First-principles data

BEEF-vdW gives In substituting for Ge in Ti5Ge3 (space group P-31m) (1 in 18) a substitutional energy of 2.01 eV.
DFT-HSE06 predicts that a B-on-Te substitution (12-fold site) in Pd₂₀Te₇ (palladium telluride) (space group R3̄, No. 148) (site fraction 1/7) has a substitutional energy of 2.31 eV.
MS-PBEl predicts that a Ge-on-Sb substitution (next to 3 Pt) in Ba₂PtCuSb₂ (barium platinum copper antimonide) (space group P6̄m2, No. 187) (site fraction 1/8) (remark: doubtful: it includes the strain energy of another functional's geometry) has a substitutional energy of 0.68 eV.
DFT-r2SCAN gives a La-on-Ba substitution (20-fold site) in intermetallic BaPt₃ (space group C2/m, No. 12) (site fraction 1/9) a substitutional energy of -1.23 eV.